First-principles data

r2SCAN+rVV10 run on amorphous Al2O3 with 7.2 OH per nm², surface O atom (bonded to H and 2 Al; donating an H bond to O; 2.5 Å below the adsorbate-free surface's top heavy atom) beside intact adsorbed WF6, coverage 0.90 per nm² (remark: one small patch, and a learned potential made the glass; the surface is metastable, as it has a lower form; a bond of the surface opens) finished: bond length O-H = 1.01 Å, shortest bond length O-Al = 1.79 Å, longest bond length O-Al = 1.80 Å, hydrogen-bond length from H to its acceptor (donated to O) = 1.64 Å
r2SCAN+rVV10 run on clean amorphous InGaZnO4 surface, O atom (bonded to H and C, and to Ga of the surface; donating an H bond to O) of intact adsorbed hexafluoroacetylacetone (enol), at a coverage of 0.86/nm² (remark: one small patch, and a learned potential made the glass; at best metastable, as a reacted form is lower; a bond of the surface opens) finished: bond length O-H = 1.08 Å, bond length O-C = 1.50 Å, bond length O-Ga (to the surface) = 1.90 Å, hydrogen-bond length from H to its acceptor (donated to O) = 1.39 Å, height above the adsorbate-free surface's top heavy atom = -0.1 Å
r2SCAN+rVV10 run on clean Rh(111) surface, O atom (bonded to H and O) of intact adsorbed H2O2, at a coverage of 1.01/nm² (remark: at best metastable, as a reacted form is lower) finished: bond length O-H = 0.99 Å, bond length O-O = 1.46 Å, height above the adsorbate-free surface's top heavy atom = 2.9 Å
r2SCAN+rVV10 run on bare NiSi(010), in the setting Pnma, whose b is the shortest axis, O atom (bonded to H and C, and to Si of the surface) of intact adsorbed MeOH, coverage 0.89 per nm² (remark: the thin slab distorts; the surface is metastable, as it has a lower form) finished: bond length O-H = 1.01 Å, bond length O-C = 1.46 Å, bond length O-Si (to the surface) = 1.86 Å, height above the adsorbate-free surface's top heavy atom = 1.6 Å
r2SCAN+rVV10 run on amorphous HfO2 with 6.7 OH per nm², surface O atom (bonded to H and Hf, and to C of the adsorbate; donating an H bond to O; 0.4 Å below the adsorbate-free surface's top heavy atom) beside intact adsorbed MeCHO, coverage 0.84 per nm² (remark: one small patch, and a learned potential made the glass; a bond of the surface opens) finished: bond length O-H = 0.99 Å, bond length O-Hf = 2.35 Å, bond length O-C (to the adsorbate) = 1.45 Å, hydrogen-bond length from H to its acceptor (donated to O) = 1.73 Å
r2SCAN+rVV10 run on hydroxylated monoclinic ZrO2 (-111) facet with 4.5 μ-OH groups per nm², surface O atom (bonded to H and 3 Zr; 1.0 Å below the adsorbate-free surface's top heavy atom) beside reacted NF3 (split into NO (with O from the slab, with no bond to the surface) and 3 × F (on Zr)), at a coverage of 0.75/nm² (remark: other products may be lower) finished: bond length O-H = 0.97 Å, shortest bond length O-Zr = 2.25 Å, longest bond length O-Zr = 2.33 Å
r2SCAN+rVV10 run on β-phase Ga2O3 (010) facet with a hydroxyl layer of 5.8 terminally bound and 5.8 bridge-bonded OH per nm², surface O atom (bonded to H and 2 Ga; donating an H bond to O; 1.7 Å below the surface's top heavy atom; one of 8 alike) finished: bond length O-H = 0.99 Å, shortest bond length O-Ga = 1.89 Å, longest bond length O-Ga = 1.99 Å, hydrogen-bond length from H to its acceptor (donated to O) = 1.87 Å
r2SCAN+rVV10 run on α-quartz SiO2(0001) surface at a geminal hydroxyl coverage of 9.7 nm⁻², surface O atom (bonded to H, and to O of the adsorbate; accepting an H bond from O, donating an H bond to O; 0.1 Å above the adsorbate-free surface's top heavy atom) beside reacted atomic O (turned into HO2 (with OH from the slab, on Si)), at a coverage of 0.70/nm² (remark: other products may be lower) finished: bond length O-H = 0.99 Å, bond length O-O (to the adsorbate) = 1.46 Å, hydrogen-bond length from H to its acceptor (donated to O) = 1.75 Å, hydrogen-bond length from H to its acceptor (accepted from O) = 1.70 Å
r2SCAN+rVV10 run on (0001)-oriented hexagonal La2O3 with a hydroxylated surface carrying 10.0 OH sites per nm², surface O atom (bonded to H and 2 La, and to Zr of the adsorbate; donating an H bond to O; 0.1 Å above the adsorbate-free surface's top heavy atom) beside the adsorbed product of the step O-H* + ZrCp(NMe2)3 → O-Zr(C5H5)(NMe2)2* + HNMe2, at a coverage of 0.83/nm² (remark: one of several forms of this termination; the surface is metastable, as it has a lower form; the product may have lower forms) finished: bond length O-H = 0.96 Å, shortest bond length O-La = 2.58 Å, longest bond length O-La = 2.69 Å, bond length O-Zr (to the adsorbate) = 2.26 Å, hydrogen-bond length from H to its acceptor (donated to O) = 2.28 Å
r2SCAN+rVV10 run on O-terminated TiN(111) (1 ML of O on the sites of the next N layer, with H on one third of the O atoms), O atom (in OH; bonded to H, and to Ti of the surface; one of 2 alike) of reacted H2O2 (split into 2 × OH (on Ti)), at a coverage of 1.08/nm² (remark: an idealized termination; other products may be lower) finished: bond length O-H = 0.96 Å, bond length O-Ti (to the surface) = 1.87 Å, height above the adsorbate-free surface's top heavy atom = 2.4 Å
r2SCAN+rVV10 run on clean Mo(110) surface, O atom (in OH; bonded to H, and to 3 Mo of the surface; one of 2 alike) of reacted H2O2 (split into 2 × OH (on Mo)), at a coverage of 0.89/nm² (remark: other products may be lower) finished: bond length O-H = 0.96 Å, shortest bond length O-Mo (to the surface) = 2.14 Å, longest bond length O-Mo (to the surface) = 2.23 Å, height above the adsorbate-free surface's top heavy atom = 1.4 Å
r2SCAN+rVV10 run on fully H-covered Si(111) (one terminal H per top Si), O atom (in C5H9O2; bonded to H and C; donating an H bond to O) of reacted acetylacetone (enol) (turned into C5H9O2 (with H from the slab, on Si)), at a coverage of 0.87/nm² (remark: other products may be lower) finished: bond length O-H = 0.97 Å, bond length O-C = 1.36 Å, hydrogen-bond length from H to its acceptor (donated to O) = 1.82 Å, height above the adsorbate-free surface's top heavy atom = 3.3 Å